Computed values

When Au impurity at the Σ5 (310)[001] symmetric tilt grain boundary in face-centered cubic Cu (areal solute density 1/0.81 nm⁻²) is calculated with r²SCAN (remark: only its sign was checked against measurements), the Rice-Wang change in cleavage work per impurity atom (negative when embrittling), impurity left in place on cleavage is 0.09 eV and the ΔW_sep per unit area, no solute redistribution after cleavage is 0.02 J/m^2.
We ran r²SCAN on Ta at the Σ7 (0001) twist grain boundary in hcp Ru (one solute atom per 1.33 nm²) (remark: only its sign was checked against measurements) and found that its Rice-Wang change in cleavage work per impurity atom (negative when embrittling), impurity left in place on cleavage is -0.02 eV and its ΔW_sep per unit area, no solute redistribution after cleavage is 0.00 J/m^2.
When interstitial C at the metastable form of the coincidence interface of C54 TiSi2(001) with N-terminated TiN(111) (one solute per 1.38 nm² of interface, 7:19 surface-cell match, rotation angle 4.2°, TiN under -3.1% and -3.6% in-plane strain, a shortest, c longest) is calculated with r²SCAN (remark: this method missed its lab check; an idealized interface, with no sites tried inside the TiN; the clean interface may be only metastable; the fracture surfaces are metastable; the host has moments that may be an artifact; the conductor would break within itself first), the Rice-Wang embrittlement energy per solute atom, signed negative for embrittlers and positive for cohesion enhancers, solute ending up on the TiSi2 fracture surface is 0.09 eV and the change in work of separation per unit area, solute on the TiSi2 fracture surface is 0.01 J/m^2.
We ran PBEsol on P at the Σ9 (114)[1-10] symmetric tilt grain boundary in fcc Ir (one solute atom per 1.25 nm²) (remark: only its sign in r2SCAN was checked against measurements; the parted cell's thin grains changed as it relaxed) and found that its Rice-Wang ΔW_sep per solute, most favorable free-surface site on either side of the fracture (< 0 embrittling) is -1.70 eV.
We ran RPBE on S substituting for Co at the coincidence interface of Si-terminated CoSi2(111) with N-terminated WC-type TaN(0001) (solute coverage 1 atom per 0.86 nm², 7:12 coincidence cell, 10.9° rotation, TaN strained -2.2% and -2.2%) (remark: the same calculation in r2SCAN missed its lab check; an idealized interface, with no sites tried inside the TaN; a lower structure may exist; the clean interface may be only metastable; the conductor would break within itself first; the fracture surfaces are metastable) and found that its Rice-Wang embrittlement energy per solute atom, signed negative for embrittlers and positive for cohesion enhancers, solute ending up on the CoSi2 fracture surface is -1.20 eV.
We ran r²SCAN on an N interstitial at the Σ9 (221)/[1-10] symmetric tilt GB in CsCl-type NiAl (areal solute density 1/0.74 nm⁻²) (remark: not checked against measurements; may not be fully relaxed; the cut leaves faces that lie above the crystal's plain ones) and found that its Rice-Wang change in cleavage work per impurity atom (negative when embrittling), impurity left in place on cleavage is -0.22 eV, its ΔW_sep per unit area, no solute redistribution after cleavage is -0.05 J/m^2 and its ΔE_seg,FS of an interstitial solute from bulk NiAl, no solute repositioning after cleavage (negative if bound) is -1.58 eV.
We ran PBEsol on B interstitial segregant at the (114)[1-10] symmetrical tilt grain boundary in C11b-type WSi2 (areal solute density 1/0.82 nm⁻²) (remark: not checked against measurements) and found that its Rice-Wang change in cleavage work per impurity atom (negative when embrittling), impurity left in place on cleavage is -0.56 eV.
We ran r²SCAN on Cu substituting for Al at the Σ3 (111)[1-10] symmetric tilt grain boundary in CsCl-type IrAl (one solute atom per 0.62 nm²) (remark: not checked against measurements; the fracture surfaces are metastable) and found that its Rice-Wang ΔW_sep per solute, most favorable free-surface site on either side of the fracture (< 0 embrittling) is 0.14 eV, its Δ(2γ_int), solute at its most stable site on either fracture surface is 0.04 J/m^2 and its E_seg^FS (substitutional in bulk IrAl → lowest-energy site on either fracture surface, negative = bound) is 0.90 eV.
We ran PBEsol on interstitial B at the Σ11 (113)[1-10] symmetric tilt grain boundary in fluorite CoSi2 (one solute atom per 0.94 nm²) (remark: not checked against measurements; the fracture surfaces are metastable) and found that its Rice-Wang change in cleavage work per impurity atom (negative when embrittling), impurity left in place on cleavage is 0.47 eV.
We ran RPBE+D4 on interstitial C at the coincidence interface of NiAl(110) with two sheets of graphene (solute density one per 1.04 nm², 9:20 coincidence cell, 30° rotation, graphene strained by 0.8% and -1.2%) (remark: the same calculation in r2SCAN missed its lab check; an idealized interface, with no sites tried inside the graphene) and found that its Rice-Wang embrittlement energy per solute atom, signed negative for embrittlers and positive for cohesion enhancers, solute ending up on the NiAl fracture surface is 0.06 eV.
We ran RPBE on NiSi2 (fluorite, C1), Σ11 (113)[1-10] symmetric tilt GB, Al on Si site (areal solute density 1/0.72 nm⁻²) (remark: not checked against measurements) and found that its Rice-Wang ΔW_sep per solute, most favorable free-surface site on either side of the fracture (< 0 embrittling) is 0.35 eV.
We ran PBEsol on Cl substituting for Si at the tetragonal WSi2(110)/N-terminated TiN(111) coincidence interface (solute coverage 1 atom per 0.71 nm², 4:9 coincidence cell, 0.2° rotation, TiN strained 1.2% and 0.4%) (remark: the same calculation in r2SCAN missed its lab check; an idealized interface, with no sites tried inside the TiN) and found that its Rice-Wang embrittlement energy per solute atom, signed negative for embrittlers and positive for cohesion enhancers, solute ending up on the TiN fracture surface is -0.23 eV.
When interfacial C at coincident Ru(0001)/w-AlN(000-1) (N-terminated) (solute coverage 1 atom per 0.76 nm², 4:3 coincidence cell, 30° rotation, AlN strained 0.5% and 0.5%) is calculated with PBEsol (remark: the same calculation in r2SCAN missed its lab check; an idealized interface, with no sites tried inside the AlN), the Rice-Wang embrittlement energy per solute atom, signed negative for embrittlers and positive for cohesion enhancers, solute ending up on the Ru fracture surface is -1.00 eV.
When Si substituting for Cu at the metastable form of the coincidence interface of Al-terminated θ-CuAl2(001) with Ta-terminated WC-type TaN(0001) (solute coverage 1 atom per 1.08 nm², 3:15 coincidence cell, 15° rotation, TaN strained 0.1% and -3.7%) is calculated with RPBE (remark: the same calculation in r2SCAN missed its lab check; an idealized interface, with no sites tried inside the TaN; the clean interface may be only metastable; the fracture surfaces are metastable; a lower, rearranged form isn't counted; the conductor would break within itself first), the Rice-Wang embrittlement energy per solute atom, signed negative for embrittlers and positive for cohesion enhancers, solute ending up on the CuAl2 fracture surface is 0.26 eV.
When C at the Cu(111)/TiN(111) coincidence interface with Ti-terminated TiN (solute coverage 1 atom per 0.66 nm², 4:3 coincidence cell, 30° rotation, TiN strained -2.4% and -2.4%) is calculated with RPBE (remark: the same calculation in r2SCAN missed its lab check; an idealized interface, with no sites tried inside the TiN; the conductor would break within itself first), the Rice-Wang embrittlement energy per solute atom, signed negative for embrittlers and positive for cohesion enhancers, solute ending up on the Cu fracture surface is 2.00 eV.
We ran PBEsol on Cl substituting for Al at the metastable form of the coincidence interface of NiAl(110) with N-terminated wurtzite AlN(000-1) (one solute atom per 0.93 nm², matched at 8:11 surface cells, rotated by 12.4°, AlN strained by 3.7% and -2.7%) (remark: the same calculation in r2SCAN missed its lab check; an idealized interface, with no sites tried inside the AlN; the clean interface may be only metastable; the conductor would break within itself first; the fracture surfaces are metastable) and found that its Rice-Wang embrittlement energy per solute atom, signed negative for embrittlers and positive for cohesion enhancers, solute ending up on the NiAl fracture surface is -2.70 eV.
We ran r²SCAN on S substituting for Al at the Σ3 (112)[1-10] symmetric tilt grain boundary in CsCl-type RhAl (one solute atom per 0.87 nm²) (remark: not checked against measurements) and found that its Rice-Wang ΔW_sep per solute, most favorable free-surface site on either side of the fracture (< 0 embrittling) is -2.55 eV, its Δ(2γ_int), solute at its most stable site on either fracture surface is -0.47 J/m^2 and its E_seg^FS (substitutional in bulk RhAl → lowest-energy site on either fracture surface, negative = bound) is -3.92 eV.
When N segregant at the coincidence interface between Rh(111) and β-Si3N4(0001) (solute coverage 1 atom per 1.56 nm², 25:3 coincidence cell, 30° rotation, Si3N4 strained 2% and 2%) is calculated with r²SCAN (remark: this method missed its lab check; an idealized interface, with no sites tried inside the Si3N4; the host has moments that may be an artifact; may not be fully relaxed; includes a transfer of charge that parted faces wouldn't have), the Rice-Wang embrittlement energy per solute atom, signed negative for embrittlers and positive for cohesion enhancers, solute ending up on the Si3N4 fracture surface is 1.33 eV and the change in work of separation per unit area, solute on the Si3N4 fracture surface is 0.14 J/m^2.
When Cl at the Mo(110)/TaN(0001) coincidence interface with N-terminated WC-type TaN (solute coverage 1 atom per 1.05 nm², 15:14 coincidence cell, 0.4° rotation, TaN strained 1.4% and -0.7%) is calculated with RPBE (remark: the same calculation in r2SCAN missed its lab check; an idealized interface, with no sites tried inside the TaN; the fracture surfaces are metastable), the Rice-Wang embrittlement energy per solute atom, signed negative for embrittlers and positive for cohesion enhancers, solute ending up on the Mo fracture surface is -4.93 eV.
When interstitial B at the coincidence interface of Si-terminated CoSi2(111) with Si-terminated 3C-SiC(111) (one solute atom per 1.10 nm², matched at 9:13 surface cells, rotated by 13.9°, SiC strained by 1.5% and 1.5%) is calculated with PBEsol (remark: the same calculation in r2SCAN missed its lab check; an idealized interface, with no sites tried inside the SiC), the Rice-Wang embrittlement energy per solute atom, signed negative for embrittlers and positive for cohesion enhancers, solute ending up on the CoSi2 fracture surface is 0.78 eV.
When interstitial O at the coincidence interface of Si-terminated NiSi2(111) with Ti-terminated TiN(111) (solute coverage 1 atom per 0.88 nm², 7:12 coincidence cell, 10.9° rotation, TiN strained -2.8% and -2.8%) is calculated with RPBE (remark: the same calculation in r2SCAN missed its lab check; an idealized interface, with no sites tried inside the TiN; the conductor would break within itself first), the Rice-Wang embrittlement energy per solute atom, signed negative for embrittlers and positive for cohesion enhancers, solute ending up on the TiN fracture surface is -2.53 eV.
When F at the Cu(111)/TaN(0001) coincidence interface with Ta-terminated WC-type TaN (solute coverage 1 atom per 0.66 nm², 4:3 coincidence cell, 30° rotation, TaN strained -0.6% and -0.6%) is calculated with RPBE (remark: the same calculation in r2SCAN missed its lab check; an idealized interface, with no sites tried inside the TaN; the two sides sheared, so it depends on the coverage; the conductor would break within itself first), the Rice-Wang embrittlement energy per solute atom, signed negative for embrittlers and positive for cohesion enhancers, solute ending up on the Cu fracture surface is -1.44 eV.
We ran r²SCAN on S substituting for Si at the coincidence interface of tetragonal WSi2(110) with Si-terminated 3C-SiC(111) (one solute atom per 0.71 nm², matched at 4:9 surface cells, rotated by 0.2°, SiC strained by -1.7% and -2.5%) (remark: this method missed its lab check; an idealized interface, with no sites tried inside the SiC) and found that its Rice-Wang embrittlement energy per solute atom, signed negative for embrittlers and positive for cohesion enhancers, solute ending up on the WSi2 fracture surface is -0.35 eV and its change in work of separation per unit area, solute on the WSi2 fracture surface is -0.08 J/m^2.
We ran RPBE on Al substituting for Ti at the coincidence interface of C54 TiSi2(001) with Ru(0001) (one solute atom per 0.79 nm², matched at 1:3 surface cells, rotated by 29.9°, Ru strained by 2% and 1.4%, with a the shortest axis and c the longest) (remark: the same calculation in r2SCAN missed its lab check; an idealized interface, with no sites tried inside the Ru; the conductor would break within itself first) and found that its Rice-Wang embrittlement energy per solute atom, signed negative for embrittlers and positive for cohesion enhancers, solute ending up on the Ru fracture surface is -0.40 eV.